{"compound": "zinc-blende SiGe(110) surface", "system": "H-terminated 6.0 Å slab", "method": "GGA-PBE", "surface formation energy with respect to the bulk and H2 molecules [J m-2]": 0.225}
{"compound": "hexagonal-diamond germanium(0001) surface", "system": "H-terminated 13.2 Å slab", "method": "SevenNet-0 (machine-learned potential)", "surface formation energy with respect to the bulk and H2 molecules [J m-2]": 0.052}